First-principles data

Crystal  Space group  Case  Method  Remark  ¹³C hyperfine A-tensor eigenvalue closest to zero [MHz]  Principal ¹³C hyperfine coupling constant of intermediate magnitude [MHz]  Principal ¹³C hyperfine coupling constant of largest magnitude [MHz]  Core spin-polarisation contribution to the ¹³C Fermi contact term [MHz]
4H-SiC  P63mc  Al on Si's site, 4H polytype, charge 0, spin 1/2, on the hexagonal site of Si, about C1 symmetry, nucleus: C with 4 Si at 1.89 to 1.90 Å, 6.07 Å from the atom with the most spin  HSE06 hybrid DFT  the cell is far too small for this state; sensitive to the k-mesh; rough, as it's sensitive to the k-mesh  -1.80  -1.83  14.8  -6.40
cubic C  Fd-3m, cubic  interstitial carbon (C(i)), charge +1, spin 1/2, about D2 symmetry, nucleus: C with 4 C at 1.52 to 1.54 Å, 4.64 Å from the atom with the most spin, mean of 4 alike  HSE06 hybrid DFT  -  2.72  2.77  4.14  -0.34